formula & symmetry & system & theory & calculated band gap Eg [eV] \\
\hline
Ga4Se3S & P63mc & +2.4% biaxial strain in the (0001) plane & HSE06+D3(BJ) & 1.38 \\
Al3PAs2 & Imm2 & - & BLYP+D3(BJ) & 1.71 \\